Calculated properties

Within evGW@r2SCAN, MgSiAsP [P1, #1] (P1 chemical order, 58% hetero-pairs) is found to have a computed band gap of 1.89 eV. Fe2YLaCSi2 [Cm, #8] (uniaxially strained by +1.2% along [010]) was studied in DFT-HSE06, where its computed band gap equals 0.00 eV. Within DFT-r2SCAN, gold molybdenum oxide (Au2MoO4) [Fd-3m, #227] is found to have a computed band gap of 0.74 eV. Within DFT-r2SCAN, GeSi13 [Cm, #8] (uniaxially strained by +0.8% along [010]) is found to have a computed band gap of 0.70 eV. Within vdW-DF3-opt2, the La-Ga-Pb compound La6GaPb2 [Amm2, #38] is found to have a computed band gap of 0.00 eV. Pt3TiS3Te4Se [Cm, #8] (+1.6% (100) biaxial strain) was studied in DFT (LDA), where its computed band gap equals 0.00 eV. Within HSE12s, Fe2Co7Pt3 [Cm] (-3% biaxial strain in the (001) plane) is found to have a computed band gap of 0.00 eV. Pt2TaS6 [C2/m] was studied in DFT-HSE06, where its computed band gap equals 0.00 eV. HfAl2F8 [C2/m] (+2% biaxial strain in the (010) plane, other dimensions held) was studied in DD-PBE0, where its computed band gap equals 5.83 eV. NbSe2 (niobium diselenide) [R3m, #160] was studied in PBEsol+DMFT, where its computed band gap equals 0.00 eV. Experimentally, NbSe2 (P63/mmc) has a band gap of 0 eV (a metal, no gap). lanthanum rhodium indium silicide (La2RhIn4Si2) [I4/mmm, #139] was studied in r2SCAN+rVV10, where its computed band gap equals 0.00 eV. Ti2NbSSe5 [P3m1, #156] (+3% biaxial strain in (0001), no Poisson relaxation) was studied in DFT-HSE06, where its computed band gap equals 0.00 eV.